First-principles data

* amorphous gallium-zinc oxide (1:1 Ga:Zn), O atom (neighbours Ga at 1.87 Å (which has 4 O), Ga at 1.96 Å (3 O), Zn at 2.05 Å (4 O), Zn at 2.08 Å (4 O); 2.88 Å from the defect) at an O vacancy (charge +1; the missing O was bonded to 1 Ga and 2 Zn; nearest metals Ga at 1.7 Å, Zn at 2.0 Å, Zn at 2.1 Å, Zn at 2.9 Å and Zn at 3.8 Å): LAK on r2SCAN geometries (remark: a learned potential made the glass; this form is never the stable one in HSE06) s contribution to the local spin moment in the PAW sphere 0.004 electrons, p spin population ρp inside the atom's PAW sphere 0.040 electrons
* clean (111) surface of rhodium, C atom (bonded to 3 H and Si; one of 3 alike) of intact adsorbed SiMe3(OMe), θ = 1.01 nm⁻²: PBEsol ΔSCF on r2SCAN+rVV10 geometries (remark: not checked against measurements) core-level C 1s binding-energy shift (relative to C bonded to 3 H and Si in gaseous SiMe3(OMe), after adding the adsorbate-free surface's work function) -0.84 eV
* Rh (single atom) / free-standing pristine 1L 1H-TaS2, at its adsorption site: rev-vdW-DF2 Bader partial charge of rhodium -0.13 e, local magnetic moment on the Rh atom from Hirshfeld partitioning 0.00 Bohr magnetons, net magnetic moment (spin) 0 Bohr magnetons, nearest-neighbor Rh–S distance 2.23 Å, nearest-neighbor Rh–Ta distance 2.68 Å
* amorphous indium-gallium oxide (1:1 In:Ga), In atom (bonded to 6 O; to 5 O without the defect; 3.72 Å from the defect) at an O vacancy (charge +2; the missing O was bonded to 2 In and 1 Ga; nearest metals Ga at 2.5 Å, In at 2.5 Å, In at 2.6 Å, Ga at 2.7 Å and In at 3.4 Å): HSE06 on r2SCAN geometries (remark: such values missed their lab check, which had only other elements; a learned potential made the glass) C_Q(¹¹⁵In) -231 MHz
* cubic Ir [Fm-3m, no. 225], one chlorine atom captured by a single vacancy, Cl coordinated by 9 Ir: DFT-r2SCAN ħω_min of the three Cl normal modes (frozen host) 24 meV, Cl vibrational energy ħω (middle of three modes, frozen host lattice) 24 meV, highest Cl vibrational frequency ħω in the rigid-lattice approximation 33 meV
* gaseous Mo(N(CH3)2)4: ωB97M-V//PBE0-D3(BJ) spin multiplicity of the ground state 1
* a-HfO2 between two TiN(001) contacts (5.2 extra O/nm²), Ti atom (bonded to 5 N at 1.96 to 2.13 Å and 1 O at 2.24 Å; bonded to the added O; 2.0 Å into the electrode from the electrode's outer plane) at O on N's site (4.3 Å into the electrode from the electrode's outer plane) in a stack: r2SCAN ΔSCF (remark: atoms' shifts narrowly missed their lab check; one small model of the interface; the stack has a lower, rebuilt form) Ti 2p3/2 binding energy relative to the Fermi level, calibrated to one measured line 455.48 eV, EB(Ti 2p) − mean EB(Ti 2p, defect-free electrode interior) 0.42 eV
* gaseous BBr3, 10 Pa in 100 Pa N2: unimolecular rate theory on r2SCAN-D4//PBE0-D3(BJ) (remark: the same calculation in ωB97M-V missed its lab check on main-group rates) log k upper limit (base 10, k in s⁻¹) for total one-step unimolecular decomposition at 100 °C -41.6, log k upper limit (base 10, k in s⁻¹) for total one-step unimolecular decomposition at 200 °C -30.2, log k upper limit (base 10, k in s⁻¹) for total one-step unimolecular decomposition at 300 °C -22.8, log k upper limit (base 10, k in s⁻¹) for total one-step unimolecular decomposition at 400 °C -17.7
* H-covered Si(001)-2×1, strained by −3.0% in its plane, reaction Si2H6(g) + H* → SiH3* + SiH4(g) (exchange with a surface group; the molecule's Si atom gives one of its own H atoms to the leaving group, and takes the surface's) at a surface Si atom, 2.22 nm² cell: transition-state theory on rev-vdW-DF2//r2SCAN+rVV10 (remark: not checked against measurements) log10 r (r in s⁻¹ per free site), from the gas phase at 1 Torr and 400 °C -8.5, log10 r (r in s⁻¹ per free site), from the gas phase at 1 Torr and 600 °C -5.9, log10 r (r in s⁻¹ per free site), from the gas phase at 1 Torr and 800 °C -4.2, log10 r (r in s⁻¹ per free site), from the gas phase at 1 Torr and 1000 °C -3.0, log₁₀ of the first-order rate constant for reaction from the adsorbed state, in s⁻¹, at 400 °C 0.2, log₁₀ of the first-order rate constant for reaction from the adsorbed state, in s⁻¹, at 600 °C 3.1
* tetragonal Pt2CdZn [P4/mmm, no. 123]: r2SCAN + spin-orbit coupling (remark: not checked against measurements) ħ²ω_p² (Drude, E ∥ a) 41.4 eV², ħ²ω_p² (Drude, E ∥ c) 56.9 eV²
* the reaction SiI2CH3* → CH3* + SiI2* on Si-terminated hexagonal MoSi2(10-11): optB88-vdW//rev-vdW-DF2 (remark: the same calculation in rev-vdW-DF2 missed its lab check; the surface itself rearranges) ETS − EIS, with the adsorbed reactant as initial state 1.82 eV
* near-interface trivalent silicon (two Si back bonds, one O back bond), Al2O3 on Si(001), 0.6 Å into the Si from interface 1, the upper (001) face of Si against Al2O3, total charge 0, reaction: Si• + NH3 → Si-NH2 + H: HISS + transition-state theory with a kT/h prefactor (remark: one path at one site in one model; the bonds that change differ from those named; the released atom ends up bonded, not free; not checked against measurements) zero-point-corrected log10 of the reverse reaction rate in s⁻¹ at 125 °C 8.9, zero-point-corrected log10 of the reverse reaction rate in s⁻¹ at 400 °C 10.8
* rutile-phase TiO2 with 6 substitutional Ge on the Ti sublattice per 8-formula-unit supercell, one quasi-random cell, stress-free, space group Imm2: r2SCAN+rVV10 (remark: not checked against measurements) fractional contribution of oxygen to the valence band edge 1, titanium character of the conduction-band-edge states 0.82, germanium character of the conduction-band-edge states 0.10, oxygen character of the conduction-band-edge states 0.08
* Pca2₁ ZrO2 with 6.25% Sc on cation sites, compensated by vacancies on 1.56% of O sites, (111) layer strained biaxially by -1%, random alloy modelled by a single Zr30Sc2O63 SQS, no domain walls, long axis as 1 and polarization direction as 3, fluorite taken as the nonpolar reference: DFT-PBEsol (remark: not checked against measurements) piezoelectric tensor component e33 -1.47 C/m², piezoelectric tensor component e31 -1.02 C/m², piezoelectric tensor component e32 -1.66 C/m², piezoelectric tensor component e15 -0.16 C/m², piezoelectric tensor component e24 0.77 C/m²
* polar orthorhombic (Pca21) ZrO2 with Lu on 12.5% of the cation sites and Ta on 12.5% of the cation sites, stress-free, one quasi-random Zr24Lu4Ta4O64 cell: r2SCAN+rVV10 crystal density 7.109 g/cm^3, effective infrared-active mode frequency 300 cm^-1
* TiO2(001) (anatase, hydroxylated, terminal OH at 4.7 nm⁻²), C atom (in C6H6N; bonded to N and 2 C) of the adsorbed product of the step OH* + aniline → NHPh* + H2O, θ = 0.78 nm⁻²: PBEsol ΔSCF on r2SCAN+rVV10 geometries (remark: not checked against measurements; the real surface's full reconstruction is left out; the product may have lower forms) shift in carbon 1s binding energy from that of carbon bonded to nitrogen and 2 carbon atoms in aniline vapour -0.67 eV